DFT results

When tetragonal MnGaGe in P4/nmm, tetragonal (-3.6% (100) biaxial strain) is calculated with GGA-PBEsol (remark: without LO-TO splitting), the highest Γ-point phonon frequency is 309 1/cm.
We ran GGA-PBEsol on ZrInSn in Cmcm and found that its DOS within ~0.2 eV of E$_F$ is 0.502 states/eV per atom, its Hill shear modulus is 55.74 GPa, its VRH Young's modulus is 139.6 GPa, its ν$_H$ is 0.252, its longitudinal wave velocity of the polycrystalline aggregate is 4.545 km s⁻¹ and its transverse acoustic velocity v$_T$ in polycrystalline form is 2.616 km s⁻¹.
We ran PBEsol+D3(BJ) on tetragonal Li$_2$TlGaTe$_4$ in I$\bar{4}$, tetragonal and found that its cell volume per atom is 30 Å^3/atom.
We ran r2SCAN+D3(BJ)-ATM on monoclinic Bi$_2$Si$_2$O$_7$ in C2/m, monoclinic and found that its heat of formation is -2.3 eV atom⁻¹.
When cubic HgS (mercury sulfide) in Fm$\bar{3}$m, cubic (at the lattice parameters of PbS) is calculated with LAK, the DOS within ~0.2 eV of E$_F$ is 0.664 states/eV per atom and the average Fermi velocity is 3.382 10⁵ m/s.
When BiSe2S3F in P1 is calculated with r2SCAN+D3(BJ), the lowest Γ-point phonon frequency excluding acoustic modes (imaginary reported as negative) is 30.15 1/cm.
When tetragonal Ga$_4$BAs$_5$ in I$\bar{4}$m2, tetragonal ([100] axis strained by +2%, remaining dimensions unchanged) is calculated with GGA-PBEsol (remark: without LO-TO splitting), the highest Γ-point phonon frequency is 556 1/cm.
We ran r²SCAN on tetragonal CuAuZnGeSe$_4$ in I$\bar{4}$, tetragonal (remark: without LO-TO splitting) and found that its highest Γ-point phonon frequency is 244 1/cm.
We ran r²SCAN on tetragonal Bi$_2$O$_2$Se (bismuth oxyselenide) in I4/mmm, tetragonal (at 7.5 GPa) and found that its volume change is -7.112 %.
We ran GGA-PBEsol on rhombohedral Rb$_2$AuI in R3m, rhombohedral and found that its m$_e$* is 0.36 m0.
We ran GGA-PBEsol on orthorhombic CaAgGa$_2$Si in Imm2, orthorhombic and found that its electrical resistivity at 300 K is 17 micro-ohm cm.
We ran r²SCAN on rhombohedral V$_2$Cu$_2$C in R$\bar{3}$m, rhombohedral (at the lattice parameters of V$_2$Pd$_2$C) and found that its DOS within ~0.2 eV of E$_F$ is 0.783 states/eV per atom, its intraband plasma frequency ω$_p$ (isotropic average) is 3.533 eV, its intraband plasma energy for polarisation parallel to the basal plane is 3.555 eV, its intraband plasma frequency ω$_p$ (E ∥ c) is 3.489 eV, its ⟨ρλ⟩ (orientational average) is 11.22 10⁻¹⁶ Ω m² and its resistivity–mean free path product in the basal plane is 10.58 10⁻¹⁶ Ω m².
We ran PET-MAD-S 1.6 (machine-learned potential) on Y3Sc2Ga2N7 in R-3m and found that its bulk modulus is 178 GPa.
We ran HISS on monoclinic InGa$_2$ in C2/m, monoclinic and found that its calculated energy band gap is 0.0 eV.
We ran GGA-PBEsol on tetragonal CaRhMnSi$_2$ in I$\bar{4}$m2, tetragonal and found that its heat of formation is -0.7 eV atom⁻¹.
When Pd3CuNi2In6 in R-3 is calculated with SevenNet-l3i5 (machine-learned potential), the bulk modulus is 88 GPa.